DFT results

- Sc4CoRu3C8 in I-42m, under an applied pressure of 3 GPa: r2SCAN computed VBM–CBM gap 0.00 eV
- Pb3Cd2S5 in R3m, constrained to the Pb3Zn2S5 lattice: HSE06 computed VBM–CBM gap 1.57 eV
- ordered Mg0.4Cd0.2Zn0.4Se in I-4m2, +1.2% [100] uniaxial strain: r²SCANh computed VBM–CBM gap 2.63 eV
- Pt4CoAl5 in P4/mmm, +3% [001]/[100] shear strain: PBEsol+DMFT computed VBM–CBM gap 0.00 eV
- LaRu2Si2 in I4/mmm: HSE06 computed VBM–CBM gap 0.00 eV [measured: band gap = 0 eV (ThCr2Si2 type, a metal, no gap)]
- MoCo2Cu in I4/mmm: TM computed VBM–CBM gap 0.00 eV
- Co2FeNiS6 in R3, -0.75% [0001] uniaxial strain: LDA computed VBM–CBM gap 0.00 eV
- Cd3HgSe4 in Pm, -2.4% biaxial strain in the (100) plane: LDA computed VBM–CBM gap 0.00 eV